First-principles data

Task: estimate the r²SCAN with HSE06 band edges result for a CrB/AlGaN₂ (0001) Schottky junction (remark: this method failed its lab check).
Answer: electron barrier 2.11 eV and hole barrier 2.08 eV